Computed values

tetragonal IrO2 [#136], diffusion of interstitial argon, highest saddle point on the [001] migration path, Ar adjacent to 8 O and 4 Ir | r²SCAN | Ar Bader charge: 0.04 e | Bader atomic volume of argon: 12.6 Å³